Relaxed structures from a DFT study of an O vacancy near the interface of HfO2 on Ge(001)

They can include metastable forms and reference structures, such as a clean host or a free molecule. Learned potentials proposed many of the starting structures, and made any amorphous part.

A periodic cell (Ge88H4Hf37O85), relaxed in r2SCAN:
214
Lattice="11.3521 0 0 0 11.3521 0 -0.0988 -0.4446 27.7928" pbc="T T T"
Ge 10.721 3.226 0.543
Ge 3.338 4.972 0.488
Ge 5.933 7.881 0.506
Ge 11.093 8.925 0.512
Ge 8.664 0.076 0.624
Ge 5.079 3.155 0.715
Ge 8.234 5.477 0.787
Ge 7.009 9.854 1.689
Ge 3.933 1.266 1.782
Ge 1.287 4.31 1.764
Ge 9.812 7.164 1.755
Ge 1.426 10.174 1.812
Ge 4.121 6.912 1.862
Ge 9.829 1.551 2.131
Ge 6.806 4.11 2.151
Ge 5.532 -0.049 3.139
Ge 11.264 5.758 3.211
Ge 2.699 8.514 3.168
Ge 2.603 2.748 3.252
Ge 8.402 8.522 3.259
Ge 11.309 0.026 3.378
Ge 8.316 2.799 3.524
Ge 5.506 5.674 3.469
Ge 4.168 9.886 4.64
Ge 4.041 4.169 4.718
Ge 9.848 4.317 4.721
Ge 1.332 7.107 4.676
Ge 9.823 9.928 4.704
Ge 6.903 1.267 4.751
Ge 1.308 1.433 4.831
Ge 6.991 7.129 4.755
Ge 2.775 -0.04 6.133
Ge 5.512 2.762 6.117
Ge 2.693 5.643 6.117
Ge 11.254 8.498 6.103
Ge 8.393 -0.059 6.155
Ge 11.233 2.869 6.188
Ge 8.421 5.711 6.157
Ge 5.562 8.523 6.157
Ge 6.977 4.212 7.502
Ge 4.13 7.05 7.528
Ge 1.325 9.888 7.531
Ge 4.175 1.37 7.604
Ge 9.803 1.395 7.554
Ge 1.327 4.266 7.606
Ge 9.857 7.102 7.588
Ge 7.012 9.896 7.602
Ge 11.25 -0.047 8.938
Ge 5.559 5.627 8.934
Ge 5.623 -0.032 9.015
Ge 2.765 2.821 8.995
Ge 8.409 2.836 8.962
Ge 11.26 5.674 9.012
Ge 2.715 8.453 8.959
Ge 8.454 8.512 9.032
Ge 1.321 1.365 10.325
Ge 6.999 7.031 10.34
Ge 4.169 9.853 10.338
Ge 7.056 1.405 10.419
Ge 4.185 4.243 10.446
Ge 9.868 4.217 10.401
Ge 1.301 7.089 10.46
Ge 9.893 9.931 10.484
Ge 2.746 -0.062 11.691
Ge 5.568 8.422 11.749
Ge 11.304 2.745 11.786
Ge 5.639 2.796 11.839
Ge 8.444 5.672 11.769
Ge 8.535 0.075 11.894
Ge 2.679 5.619 11.856
Ge 11.3 8.516 11.971
Ge 4.098 1.365 13.111
Ge 7 9.944 13.069
Ge 7.232 4.098 13.215
Ge 4.138 7.009 13.225
Ge 1.27 4.173 13.272
Ge 9.841 7.025 13.322
Ge 1.464 9.98 13.316
Ge 10.033 1.404 13.428
Ge 5.817 5.668 14.324
Ge 5.446 -0.144 14.424
Ge 10.788 5.145 14.53
Ge 8.142 8.376 14.521
Ge 2.647 2.616 14.611
Ge 3.146 8.768 14.616
Ge 9.124 3.316 14.681
O 6.728 7.232 14.74
Ge 0.339 0.19 14.881
O 4.369 10.004 15.258
H 6.237 0.552 15.549
O 1.578 1.415 15.57
O 3.809 3.175 15.748
H 11.251 5.452 15.938
O 5.766 5.271 16.057
O 2.546 8.494 16.225
O 2.953 5.737 16.275
O 8.015 8.802 16.256
O 10.948 10.856 16.288
O 8.826 2.998 16.426
O 8.43 5.906 16.712
Hf 6.581 7.109 16.888
O 11.277 7.967 17.079
O 4.926 8.027 17.25
O 4.254 0.568 17.337
Hf 4.024 4.472 17.354
Hf 1.815 6.934 17.424
O 7.999 0.543 17.479
O 5.819 3.035 17.481
Hf 7.531 4.164 17.544
Hf 4.002 9.779 17.551
O 2.061 10.603 17.56
Hf 2.33 1.239 17.847
O 2.285 3.293 17.877
O 0.247 5.673 17.904
Hf 6.119 1.109 17.952
Hf 0.231 9.774 18.007
Hf 8.108 9.863 18.103
O 6.08 10.272 18.145
Hf 9.816 6.776 18.223
Hf 9.693 1.594 18.443
O 5.873 5.609 18.414
O 7.65 7.711 18.539
O 0.444 1.228 18.583
O 9.845 10.9 18.671
O 2.838 5.633 18.802
O 1.896 8.325 18.913
O 10.493 3.505 18.965
O 8.352 5.266 19.028
O 8.066 2.746 19.054
Hf 1.012 4.239 19.134
O 9.889 8.651 19.063
O 3.983 9.874 19.587
O 2.807 1.047 19.826
O 5.726 0.928 19.87
O 4.213 3.679 19.866
Hf 6.825 6.411 19.985
O 0.557 10.254 20.05
O 10.239 6.183 20.135
O 7.783 10.162 20.098
O 10.035 1.332 20.549
Hf 9.19 4.097 20.507
O 6.028 8.14 20.57
Hf 5.747 10.204 20.598
O 1.226 2.895 20.678
Hf 0.919 0.859 20.832
Hf 3.463 5.392 20.797
Hf 2.458 9.062 20.767
Hf 9.713 10.015 20.76
Hf 4.384 2.034 20.905
O 1.342 5.423 20.892
O 3.402 7.326 21.284
O 7.841 5.353 21.406
O 5.409 5.737 21.518
Hf 11.033 6.607 21.919
O 9.512 8.37 21.9
O 10.56 4.423 21.95
O 0.925 8.272 22.106
O 4.212 9.48 22.066
O 2.01 10.807 22.061
O 8.255 3.003 22.181
O 5.415 0.252 22.264
O 10.821 10.955 22.274
O 8.274 -0.12 22.393
Hf 9.449 1.413 22.503
O 3.092 1.756 22.452
O 5.405 3.032 22.452
Hf 1.082 3.869 22.474
O 3.088 4.403 22.516
Hf 5.19 7.685 22.452
O 0.179 1.957 22.862
Hf 6.796 4.396 22.878
O 6.78 9.065 22.857
Hf 3.656 -0.111 23.388
O 0.857 5.719 23.521
O 9.693 6.438 23.472
O 6.9 6.572 23.465
Hf 0.681 9.796 23.462
Hf 8.463 8.156 23.708
Hf 6.739 -0.348 23.807
Hf 3.903 3.113 23.96
O 4.646 7.299 24.362
O 2.5 9.812 24.374
O 1.743 3.386 24.54
O 10.417 9.016 24.495
O 9.612 1.064 24.616
O 7.05 1.532 24.607
O 5.277 4.576 24.558
O 5.051 10.247 24.658
O 3.841 1.352 24.808
O 10.116 3.413 24.863
O 8.098 9.901 24.928
O 0.373 -0.092 25.017
Hf 0.288 1.972 24.951
O 7.761 4.346 24.95
Hf 9.59 5.436 25.133
Hf 1.593 5.707 25.392
Hf 6.219 6.216 25.35
O 8.249 6.961 25.543
Hf 3.778 8.769 25.589
Hf 9.84 10.597 25.631
Hf 8.418 2.4 25.652
O 2.224 7.482 25.754
O 11.207 5.673 26.267
O 2.979 4.765 26.565
O 5.384 7.696 26.622
O 8.492 0.61 26.912
O 11.157 1.953 26.904
H 0.148 8.025 26.941
H 5.55 2.466 27.089
O 3.607 9.697 27.343
O 9.075 3.731 27.54
O 6.819 5.92 27.625
O 9.858 9.862 27.619
Ge 2.487 -0.304 27.724

A periodic cell (Ge88H4Hf37O85), relaxed in r2SCAN:
214
Lattice="11.3521 0 0 0 11.3521 0 -0.0988 -0.4446 27.7928" pbc="T T T"
Ge 5.883 7.935 0.534
Ge 11.103 8.811 0.456
Ge 0.708 2.087 0.578
Ge 3.336 4.94 0.569
Ge 8.165 5.515 0.574
Ge 8.809 0.03 0.663
Ge 2.501 0.144 0.661
Ge 5.155 3.177 0.665
Ge 9.845 7.034 1.683
Ge 7.131 9.8 1.702
Ge 4.204 1.332 1.941
Ge 1.498 4.016 1.894
Ge 4.201 6.84 1.924
Ge 1.32 9.87 2.026
Ge 10.172 1.409 2.076
Ge 6.955 4.063 2.066
Ge 11.325 5.565 3.119
Ge 5.691 11.192 3.196
Ge 2.801 8.363 3.278
Ge 8.511 8.418 3.255
Ge 8.541 2.727 3.367
Ge 2.835 2.689 3.463
Ge 5.647 5.574 3.468
Ge 0.006 11.232 3.551
Ge 7.102 1.234 4.695
Ge 9.948 4.22 4.717
Ge 1.373 6.927 4.665
Ge 4.26 9.816 4.685
Ge 4.246 4.117 4.837
Ge 7.102 7.041 4.763
Ge 9.884 9.774 4.797
Ge 1.444 1.313 4.901
Ge -0.01 8.346 6.138
Ge 5.711 2.68 6.152
Ge -0.013 2.781 6.198
Ge 2.794 5.56 6.152
Ge 8.528 5.62 6.166
Ge 5.665 8.436 6.169
Ge 2.889 11.216 6.21
Ge 8.483 11.218 6.178
Ge 7.105 4.146 7.549
Ge 4.311 1.302 7.621
Ge 9.899 1.322 7.571
Ge 1.42 4.183 7.626
Ge 4.215 6.991 7.552
Ge 9.941 6.998 7.628
Ge 1.41 9.779 7.552
Ge 7.089 9.833 7.62
Ge -0.015 -0.129 8.948
Ge 5.648 5.562 8.949
Ge 2.87 2.75 9.004
Ge 8.518 2.767 8.997
Ge 0.002 5.589 9.043
Ge 2.803 8.381 8.997
Ge 8.535 8.445 9.041
Ge 5.714 -0.105 9.051
Ge 1.405 1.3 10.328
Ge 7.139 1.349 10.441
Ge 9.956 4.154 10.434
Ge 7.07 6.984 10.357
Ge 4.241 9.8 10.369
Ge 4.261 4.192 10.46
Ge 1.375 7.027 10.485
Ge 9.963 9.871 10.498
Ge 2.817 -0.109 11.715
Ge 0.031 2.679 11.797
Ge 5.709 2.748 11.847
Ge 8.525 5.632 11.779
Ge 5.633 8.369 11.775
Ge 8.607 0.022 11.911
Ge 2.751 5.566 11.877
Ge 0.014 8.464 11.987
Ge 4.157 1.338 13.126
Ge 7.058 9.907 13.083
Ge 7.291 4.07 13.21
Ge 1.325 4.127 13.276
Ge 4.186 6.974 13.252
Ge 1.51 9.946 13.329
Ge 10.088 1.365 13.441
Ge 9.901 6.989 13.351
Ge 5.881 5.643 14.322
Ge 5.499 -0.173 14.431
Ge 10.847 5.098 14.541
Ge 8.197 8.353 14.546
Ge 2.69 2.588 14.619
Ge 3.18 8.742 14.636
Ge 9.163 3.288 14.679
O 6.768 7.223 14.731
Ge 0.381 0.164 14.896
O 4.383 10.007 15.253
H 6.285 0.51 15.566
O 1.612 1.399 15.575
O 3.827 3.199 15.747
H -0.049 5.384 15.958
O 5.81 5.255 16.053
O 2.533 8.518 16.235
O 2.957 5.765 16.273
O 8.027 8.814 16.267
O 10.958 10.848 16.292
O 8.814 3.008 16.416
O 8.436 5.932 16.703
Hf 6.57 7.13 16.882
O 11.249 7.971 17.072
O 4.932 8.076 17.203
O 4.254 0.597 17.346
Hf 4.013 4.492 17.364
Hf 1.783 6.942 17.418
O 7.995 0.551 17.474
O 5.793 3.058 17.489
Hf 7.507 4.187 17.506
Hf 3.999 9.82 17.552
O 2.048 10.63 17.582
Hf 2.33 1.26 17.885
O 2.278 3.317 17.876
O 0.219 5.681 17.911
Hf 6.13 1.14 17.967
Hf 0.211 9.775 18.015
Hf 8.099 9.882 18.12
Hf 9.786 6.793 18.223
O 6.068 10.301 18.168
O 5.817 5.656 18.389
Hf 9.671 1.616 18.479
O 7.615 7.735 18.542
O 0.431 1.296 18.599
O 9.832 10.934 18.698
O 2.807 5.663 18.792
O 1.837 8.344 18.9
O 8.016 2.744 19.026
O 10.442 3.536 18.973
O 8.279 5.272 19.01
O 9.855 8.685 19.049
Hf 0.968 4.23 19.137
O 3.95 9.889 19.578
O 5.721 0.96 19.881
O 2.8 1.093 19.857
O 4.198 3.724 19.871
Hf 6.765 6.447 19.974
O 0.528 10.295 20.044
O 10.164 6.214 20.127
O 7.76 10.208 20.118
Hf 9.105 4.106 20.494
O 10.03 1.393 20.601
O 5.977 8.181 20.568
Hf 5.721 10.241 20.607
O 1.202 2.93 20.721
Hf 2.386 9.1 20.741
Hf 0.869 0.907 20.848
Hf 3.393 5.437 20.77
Hf 9.677 10.07 20.783
Hf 4.399 2.078 20.913
O 1.279 5.437 20.869
O 3.324 7.366 21.292
O 7.802 5.419 21.389
O 5.335 5.786 21.474
O 10.468 4.442 21.935
Hf 10.88 6.66 21.941
O 9.419 8.408 21.897
O 0.811 8.296 22.012
O 4.146 9.542 22.04
O 1.934 10.832 22.044
O 8.168 3.028 22.113
O 10.774 -0.354 22.296
O 5.369 0.292 22.27
O 8.241 0.017 22.435
Hf 5.11 7.731 22.436
O 3.164 1.748 22.476
O 5.332 3.086 22.522
Hf 0.97 3.974 22.494
O 3.034 4.409 22.487
Hf 9.463 1.53 22.619
Hf 6.753 4.459 22.841
O 6.685 9.144 22.849
O 0.267 1.964 22.928
Hf 3.572 -0.149 23.323
O 6.732 6.627 23.428
Hf 0.583 9.748 23.432
O 0.793 5.851 23.481
O 9.55 6.441 23.495
Hf 8.354 8.166 23.726
Hf 6.707 -0.273 23.816
Hf 3.754 3.209 23.928
O 2.454 9.674 24.212
O 4.57 7.489 24.379
O 10.308 8.991 24.447
O 1.709 3.652 24.511
O 9.603 1.024 24.656
O 6.979 1.553 24.696
O 9.88 3.458 24.658
O 7.513 4.413 24.74
O 4.965 4.678 24.663
O 4.915 10.475 24.711
O 2.846 1.358 24.856
Hf 0.853 1.739 24.923
O 8.007 9.913 24.946
O 0.385 -0.265 25.069
Hf 9.399 5.387 25.18
Hf 6.035 6.301 25.328
Hf 1.473 5.723 25.404
O 8.049 6.999 25.528
Hf 3.615 8.878 25.65
Hf 9.782 10.599 25.606
Hf 8.439 2.453 25.651
O 2.192 7.487 25.843
O 11.073 5.747 26.207
O 0.107 2.085 26.747
O 2.746 4.781 26.726
O 5.207 7.831 26.702
H 0.342 8.017 26.941
O 8.602 0.597 26.981
O 8.68 4.11 27.022
H 5.563 2.346 27.053
O 3.1 10.107 27.162
O 6.661 6.008 27.625
O 9.914 9.766 27.596

A periodic cell (Ge88H4Hf37O85, charge +2), relaxed in r2SCAN:
214
Lattice="11.3521 0 0 0 11.3521 0 -0.0988 -0.4446 27.7928" pbc="T T T"
Ge 6.023 7.99 0.46
Ge 11.033 8.839 0.458
Ge 5.203 3.275 0.646
Ge 3.404 5.025 0.55
Ge 8.91 0.239 0.71
Ge 8.269 5.56 0.71
Ge 2.897 11.097 0.707
Ge 7.161 9.952 1.635
Ge 1.324 4.375 1.822
Ge 4.255 6.967 1.835
Ge 9.806 7.167 1.82
Ge 4.184 1.453 1.874
Ge 10.306 1.801 1.951
Ge 1.22 9.916 2.012
Ge 6.961 4.105 2.122
Ge 5.651 11.252 3.174
Ge 2.599 2.723 3.277
Ge 11.267 5.761 3.277
Ge 2.796 8.434 3.251
Ge 8.403 8.557 3.286
Ge 11.233 0.048 3.429
Ge 8.513 2.704 3.38
Ge 5.601 5.656 3.434
Ge 7.014 1.327 4.712
Ge 4.093 4.183 4.689
Ge 9.851 4.279 4.727
Ge 1.349 7.081 4.735
Ge 4.216 9.897 4.67
Ge 7.036 7.116 4.765
Ge 9.849 9.896 4.757
Ge 1.346 1.36 4.853
Ge 5.567 2.763 6.09
Ge 2.744 5.624 6.131
Ge 11.282 8.485 6.149
Ge 8.42 -0.058 6.162
Ge 2.829 -0.05 6.175
Ge 11.279 2.853 6.176
Ge 8.462 5.696 6.169
Ge 5.608 8.506 6.167
Ge 7.004 4.216 7.506
Ge 4.165 7.048 7.541
Ge 4.239 1.375 7.604
Ge 9.841 1.396 7.555
Ge 1.365 4.242 7.607
Ge 9.891 7.078 7.611
Ge 1.359 9.881 7.556
Ge 7.048 9.894 7.609
Ge 11.277 -0.049 8.947
Ge 5.59 5.623 8.945
Ge 5.662 -0.039 9.023
Ge 2.81 2.813 8.995
Ge 8.438 2.831 8.96
Ge 11.302 5.654 9.017
Ge 2.746 8.444 8.975
Ge 8.487 8.504 9.038
Ge 1.356 1.362 10.325
Ge 7.025 7.033 10.348
Ge 4.197 9.852 10.347
Ge 7.089 1.4 10.422
Ge 9.899 4.21 10.401
Ge 4.213 4.24 10.453
Ge 1.328 7.079 10.469
Ge 9.919 9.926 10.49
Ge 2.773 -0.064 11.699
Ge -0.02 2.737 11.781
Ge 5.667 2.789 11.838
Ge 8.478 5.671 11.765
Ge 5.589 8.418 11.76
Ge 8.558 0.068 11.899
Ge 2.706 5.614 11.863
Ge -0.029 8.509 11.973
Ge 4.122 1.369 13.118
Ge 7.016 9.945 13.076
Ge 7.265 4.092 13.203
Ge 4.157 7.005 13.238
Ge 1.29 4.17 13.269
Ge 9.863 7.022 13.326
Ge 1.487 9.971 13.316
Ge 10.059 1.397 13.42
Ge 5.845 5.654 14.313
Ge 5.458 -0.145 14.431
Ge 10.812 5.14 14.528
Ge 8.156 8.371 14.52
Ge 2.661 2.619 14.617
Ge 3.154 8.761 14.634
Ge 9.152 3.308 14.671
O 6.733 7.234 14.725
Ge 0.356 0.186 14.871
O 4.361 10.019 15.264
H 6.244 0.545 15.562
O 1.587 1.415 15.572
O 3.784 3.171 15.796
H 11.277 5.441 15.937
O 5.797 5.247 16.049
O 2.533 8.505 16.24
O 2.967 5.757 16.317
O 8.014 8.798 16.256
O 10.955 10.872 16.281
O 8.837 2.992 16.422
O 8.427 5.919 16.683
Hf 6.559 7.117 16.866
O 11.258 7.97 17.061
O 4.928 8.06 17.223
O 4.251 0.586 17.358
Hf 4.004 4.48 17.39
Hf 1.791 6.942 17.438
O 7.981 0.535 17.451
O 5.794 3.047 17.508
Hf 7.509 4.17 17.485
Hf 3.996 9.804 17.549
O 2.053 10.618 17.573
Hf 2.318 1.257 17.826
O 2.255 3.313 17.911
O 0.216 5.682 17.911
Hf 6.123 1.125 17.971
Hf 0.218 9.778 17.989
Hf 8.091 9.865 18.092
Hf 9.782 6.793 18.177
O 6.064 10.284 18.182
Hf 9.681 1.595 18.393
O 5.804 5.63 18.396
O 7.624 7.707 18.529
O 0.439 1.241 18.596
O 9.836 10.908 18.637
O 2.778 5.639 18.86
O 1.85 8.334 18.92
O 8.045 2.719 19.019
O 10.473 3.494 18.97
O 8.295 5.252 18.987
O 9.867 8.664 19.039
Hf 0.981 4.262 19.15
O 3.961 9.878 19.59
O 2.789 1.059 19.83
O 5.725 0.936 19.893
O 4.172 3.701 19.933
Hf 6.772 6.414 19.951
O 10.175 6.191 20.1
O 7.779 10.181 20.095
O 0.532 10.266 20.053
O 10.014 1.279 20.539
Hf 9.118 4.075 20.456
O 5.995 8.147 20.558
Hf 5.743 10.213 20.59
O 1.237 2.932 20.702
Hf 9.717 10.062 20.718
Hf 0.908 0.883 20.815
Hf 2.432 9.082 20.754
Hf 4.357 2.022 20.905
Hf 3.408 5.4 20.859
O 1.276 5.458 20.98
O 3.372 7.345 21.269
O 7.779 5.344 21.36
O 5.36 5.752 21.533
O 10.494 4.39 21.903
Hf 10.943 6.621 21.855
O 9.498 8.414 21.869
O 8.189 2.985 22.125
O 0.896 8.241 22.117
O 4.173 9.496 22.068
O 1.968 10.817 22.076
O 5.361 0.272 22.288
O 10.775 10.939 22.308
O 8.214 -0.074 22.415
Hf 5.154 7.707 22.427
Hf 9.419 1.428 22.482
O 3.064 1.789 22.461
O 5.345 3.06 22.467
Hf 1.001 3.876 22.488
O 2.985 4.546 22.68
O 0.18 1.936 22.82
Hf 6.771 4.407 22.843
O 6.739 9.105 22.82
O 9.5 6.403 23.279
Hf 3.608 -0.114 23.391
Hf 0.636 9.759 23.442
O 6.854 6.628 23.451
Hf 8.43 8.166 23.642
O 0.483 5.652 23.742
Hf 6.698 -0.342 23.803
Hf 3.883 3.109 23.966
O 4.592 7.295 24.349
O 2.461 9.754 24.367
O 1.722 3.378 24.536
O 10.383 8.968 24.486
O 9.623 1.023 24.605
O 7.034 1.534 24.635
O 5.284 4.582 24.612
O 10.103 3.352 24.735
O 4.996 10.233 24.673
O 3.755 1.347 24.826
O 7.82 4.369 24.791
Hf 0.311 1.888 24.897
Hf 9.662 5.386 24.925
O 8.045 9.881 24.927
O 0.37 -0.144 25.107
Hf 6.251 6.225 25.326
Hf 1.678 5.573 25.375
O 8.354 6.89 25.488
Hf 3.76 8.729 25.538
Hf 8.441 2.387 25.611
Hf 9.79 10.55 25.618
O 2.226 7.364 25.768
O -0.046 5.24 26.442
O 2.966 4.651 26.618
O 5.423 7.747 26.576
O -0.005 2.295 26.829
O 8.608 0.655 26.921
H 0.206 7.937 26.936
H 5.572 2.46 27.017
O 9.124 4.005 27.309
O 3.584 9.631 27.388
Ge 11.01 3.811 27.621
O 6.851 5.994 27.593
O 9.921 9.839 27.607

A periodic cell (Ge88H4Hf37O85, charge +2), relaxed in r2SCAN:
214
Lattice="11.3521 0 0 0 11.3521 0 -0.0988 -0.4446 27.7928" pbc="T T T"
Ge 11.099 8.831 0.404
Ge 3.364 4.9 0.458
Ge 5.846 7.972 0.55
Ge 8.803 0.037 0.636
Ge 0.677 2.046 0.63
Ge 5.177 3.151 0.612
Ge 8.12 5.556 0.581
Ge 2.481 0.144 0.684
Ge 9.84 7.057 1.643
Ge 7.127 9.818 1.687
Ge 1.507 4.03 1.825
Ge 4.205 1.343 1.917
Ge 4.159 6.821 1.874
Ge 6.933 4.066 2.049
Ge 1.288 9.868 2.022
Ge 10.145 1.386 2.1
Ge 11.329 5.576 3.064
Ge 2.78 8.353 3.244
Ge 8.509 8.427 3.227
Ge 5.689 11.205 3.174
Ge 2.834 2.715 3.421
Ge 8.522 2.735 3.35
Ge 5.616 5.578 3.434
Ge -0.013 11.218 3.561
Ge 1.36 6.926 4.632
Ge 4.254 9.812 4.636
Ge 7.092 1.243 4.673
Ge 9.952 4.229 4.665
Ge 7.091 7.041 4.712
Ge 4.235 4.125 4.811
Ge 9.869 9.764 4.786
Ge 1.446 1.324 4.854
Ge 5.706 2.69 6.131
Ge 2.784 5.57 6.13
Ge 8.528 5.623 6.128
Ge -0.014 8.341 6.12
Ge 5.664 8.441 6.135
Ge -0.012 2.792 6.163
Ge 2.893 11.221 6.173
Ge 8.477 11.227 6.158
Ge 9.905 1.329 7.524
Ge 7.109 4.155 7.507
Ge 4.222 6.997 7.509
Ge 1.414 9.784 7.506
Ge 4.31 1.308 7.581
Ge 1.415 4.189 7.589
Ge 9.935 6.998 7.591
Ge 7.09 9.832 7.579
Ge -0.009 -0.124 8.924
Ge 5.659 5.575 8.933
Ge 5.726 -0.091 9.024
Ge 2.873 2.76 8.981
Ge 8.529 2.774 8.973
Ge 0.002 5.596 9.026
Ge 2.812 8.391 8.974
Ge 8.534 8.448 9.025
Ge 1.41 1.309 10.283
Ge 7.082 6.988 10.333
Ge 4.272 9.801 10.317
Ge 7.16 1.35 10.401
Ge 4.273 4.199 10.423
Ge 9.957 4.161 10.396
Ge 1.39 7.029 10.443
Ge 9.972 9.871 10.459
Ge 2.845 -0.096 11.688
Ge 0.041 2.685 11.784
Ge 5.726 2.752 11.826
Ge 8.533 5.636 11.787
Ge 5.648 8.387 11.778
Ge 8.616 0.015 11.906
Ge 2.773 5.58 11.873
Ge 0.034 8.467 11.966
Ge 4.199 1.331 13.087
Ge 7.061 9.92 13.08
Ge 1.341 4.135 13.238
Ge 7.294 4.064 13.185
Ge 4.194 7.006 13.237
Ge 9.937 6.988 13.326
Ge 1.546 9.947 13.256
Ge 10.092 1.377 13.402
Ge 5.884 5.65 14.333
Ge 5.521 -0.148 14.466
Ge 10.885 5.109 14.548
Ge 8.217 8.344 14.529
Ge 2.731 2.598 14.594
Ge 9.172 3.308 14.682
O 6.804 7.205 14.715
Ge 3.208 8.782 14.669
Ge 0.455 0.179 14.846
O 4.39 10.048 15.263
O 1.668 1.4 15.52
H 6.305 0.565 15.568
O 3.894 3.269 15.643
H -0.005 5.391 15.967
O 5.837 5.263 16.051
O 2.523 8.52 16.218
O 8.082 8.799 16.235
O 11.063 10.753 16.174
O 3.009 5.785 16.253
O 8.812 3.022 16.39
O 8.469 5.929 16.701
Hf 6.597 7.133 16.895
O -0.031 7.937 17.055
O 4.956 8.094 17.183
Hf 4.048 4.493 17.345
O 4.293 0.664 17.442
Hf 1.852 6.941 17.428
O 8.027 0.605 17.495
O 5.794 3.076 17.492
Hf 7.514 4.186 17.532
O 2.119 10.645 17.567
Hf 4.088 9.845 17.667
O 2.335 3.303 17.818
Hf 2.367 1.252 17.947
O 0.264 5.658 17.881
Hf 0.299 9.752 17.946
O 6.129 10.371 17.948
Hf 6.176 1.182 18.095
Hf 8.099 9.902 18.052
Hf 9.84 6.745 18.209
O 5.843 5.67 18.391
O 0.428 1.321 18.528
Hf 9.689 1.594 18.464
O 7.628 7.768 18.536
O 9.9 10.86 18.519
O 2.85 5.623 18.781
O 1.976 8.385 18.874
O 8 2.754 19.007
O 10.437 3.534 18.982
O 8.293 5.304 19.018
O 9.969 8.602 19.044
Hf 1.002 4.199 19.092
O 4.122 9.908 19.679
O 2.768 1.028 19.908
O 4.185 3.646 19.941
O 5.759 0.894 20.007
Hf 6.785 6.481 19.993
O 0.562 10.299 20.009
O 10.205 6.178 20.131
O 7.843 10.188 20.07
O 9.962 1.223 20.492
Hf 9.147 4.172 20.507
O 6.01 8.195 20.626
Hf 9.795 9.919 20.633
O 1.171 2.897 20.655
O 1.306 5.389 20.831
Hf 3.419 5.393 20.788
Hf 2.463 9.134 20.767
Hf 0.844 0.895 20.878
Hf 5.88 10.264 20.901
Hf 4.353 2.011 21.011
O 3.327 7.354 21.256
O 7.82 5.462 21.415
O 5.352 5.777 21.483
O 9.378 8.364 21.88
O 8.178 3.034 22.045
O 10.498 4.476 21.976
Hf 10.915 6.631 21.962
O 0.8 8.323 22.01
O 4.082 9.516 22.145
O 1.87 10.861 22.107
O 10.607 10.912 22.266
O 7.85 0.113 22.416
O 5.21 0.328 22.416
Hf 9.274 1.387 22.427
Hf 1.029 3.912 22.433
Hf 5.054 7.728 22.448
O 2.972 1.833 22.493
O 3.036 4.473 22.545
O 5.328 3.058 22.554
O 0.086 1.957 22.775
Hf 6.724 4.475 22.829
O 6.615 9.213 22.819
Hf 0.533 9.782 23.429
Hf 3.467 -0.045 23.484
O 0.828 5.811 23.473
O 9.589 6.483 23.538
O 6.739 6.683 23.452
Hf 8.339 8.185 23.686
Hf 6.557 -0.242 23.991
Hf 3.802 3.191 24.014
O 2.331 9.765 24.348
O 4.512 7.467 24.393
O 1.614 3.474 24.5
O 10.283 9.021 24.483
O 9.446 1.12 24.552
O 7.708 4.275 24.603
O 5.146 4.698 24.646
O 4.854 10.334 24.777
O 3.6 1.436 24.883
O 6.814 1.557 24.88
Hf 0.171 2.03 24.868
O 10.073 3.455 24.882
O 7.973 9.928 24.917
O 0.238 -0.067 24.952
Hf 9.406 5.442 25.215
Hf 5.99 6.384 25.341
Hf 1.469 5.692 25.377
Hf 8.314 2.515 25.643
O 8.043 6.98 25.551
Hf 9.737 10.65 25.578
Hf 3.558 8.877 25.674
O 2.155 7.44 25.855
O 11.089 5.759 26.233
O 2.852 4.703 26.577
O 5.176 7.878 26.72
O -0.037 1.991 26.849
H 0.366 8.036 26.904
O 8.568 0.604 26.962
H 5.606 2.3 27.019
O 8.587 4.156 27.009
O 3.059 10.066 27.215
O 6.62 6.049 27.644
O 9.909 9.788 27.552
